compound & symmetry & system & method & magnetic moment [μB/atom] \\
\hline
Mn₂SeTe & P3m1 & lattice fixed to that of Cd₂SeTe & WC & 2.50 \\